## bare TiC(100), ordered monolayer of the amine C8H19N (R-NH2 → RNH2*, R = octyl), 4.29 molecules per nm², 2 per cell
BEEF-vdW on rev-vdW-DF2 geometries results
remark: not checked against measurements
reaction energy per molecule (from the uncoated surface and the gas, negative if favourable): -0.98 eV
work function of the uncoated surface: 4.65 eV

## bare Ag(111) surface, ordered monolayer of the carboxylic acid C7HF5O2 (R-COOH → RCOO* + ½ H2, R = pentafluorophenyl), 2.78 × 10¹⁴ molecules/cm², 1 per cell
optB88-vdW on rev-vdW-DF2 geometries results
remark: not checked against measurements
reaction energy per molecule (from the uncoated surface and the gas, negative if favourable): -0.89 eV